Within r²SCAN, a Si vacancy with added 3 H near the interface of pseudomorphic Si0.5Ge0.5 on Si(001) (3.4 Å into the Si from interface 1) (remark: one site in one model; the defect moves or rebonds away from this site; not checked against measurements) is found to have an E_b relative to 3 free H atoms (positive if bound), at fixed charge q = -1 of 8.91 eV.
Within ωB97M-V/SMD//B3LYP-D4, the cleavage of the Ge–Ge bond in the Ge cluster model GeH(GeH3)(OH)-GeH3 by aqueous NH2O⁻ (3 further explicit waters, etchant at 1 mol/L, associative path) (remark: this method missed its lab check; the vibrations don't confirm a saddle) is found to have a ΔG‡ of TS2 (Ge–Ge scission, 25 °C) measured from the separated reactants of 60.4 kJ/mol.
The reaction Ba(CO)* + CO(g) → Ba(CO)2* at a top Ba atom (originally bonded to 7 F) on (111)-oriented BaF2 surface (1.48 nm² cell) was studied in ωB97M-V//r²SCAN+rVV10 (remark: not checked against measurements; a state may be metastable), where its reaction energy of the ligand's uptake equals -0.15 eV.
Within r²SCAN+rVV10 on rescaled r²SCAN geometries, a F interstitial (F_{i}) in Ni2Al3 in P-3m1, No. 164 (under 1 bar of F2, if no compound forms) (remark: not checked against measurements; beyond the dilute limit, so only a formal value) is found to have a log₁₀ solubility of F (F/host atomic ratio) at 100 °C of 32.0, a log₁₀ solubility of F (F/host atomic ratio) at 400 °C of 16.0 and a log₁₀ solubility of F (F/host atomic ratio) at 800 °C of 8.7.